With r²SCAN, we obtain for Sc<sub>2</sub>Mg<sub>2</sub>CuAuZn<sub>2</sub> [P-4m2] an E<sub>f</sub> of -0.42 eV atom⁻¹.

With r²SCAN+rVV10, we obtain for KAgTcBr<sub>6</sub> [P-31c] an E<sub>f</sub> of -0.84 eV atom⁻¹.

Calculations on Ca<sub>2</sub>TiIr<sub>3</sub> [P6<sub>3</sub>/mmc] with r²SCAN yield an E<sub>f</sub> of -0.66 eV atom⁻¹.

Calculations on La<sub>5</sub>Pt<sub>3</sub>Cu<sub>2</sub>Al<sub>15</sub> [I4mm] with r²SCAN yield an E<sub>f</sub> of -0.76 eV atom⁻¹.

Calculations on AgZr<sub>2</sub>TeO<sub>8</sub> [C2/m] with r²SCAN yield an E<sub>f</sub> of -2.20 eV atom⁻¹.

Calculations on VCr<sub>4</sub>Mn<sub>5</sub> [P4/mmm] with r²SCAN yield an E<sub>f</sub> of -0.04 eV atom⁻¹.

With r²SCAN, we obtain for Cu<sub>2</sub>PdF<sub>6</sub> [C2/c] an E<sub>f</sub> of -1.58 eV atom⁻¹.

With r²SCAN, we obtain for DyPt2Ge2 [No. 139] an E<sub>f</sub> of -0.86 eV atom⁻¹.

With r²SCAN+rVV10, we obtain for YbAgSe<sub>2</sub> [P2<sub>1</sub>2<sub>1</sub>2<sub>1</sub>] an E<sub>f</sub> of -1.24 eV atom⁻¹.

Calculations on CsMn<sub>2</sub>SbCl<sub>8</sub> [R32] with r²SCAN+U+rVV10 yield an E<sub>f</sub> of -1.44 eV atom⁻¹.

Calculations on Sc<sub>3</sub>Pt<sub>2</sub>Si<sub>3</sub> [Cmcm] with r²SCAN yield an E<sub>f</sub> of -1.16 eV atom⁻¹.

With r²SCAN, we obtain for Zn<sub>8</sub>In [I4/mmm] an E<sub>f</sub> of 0.07 eV atom⁻¹.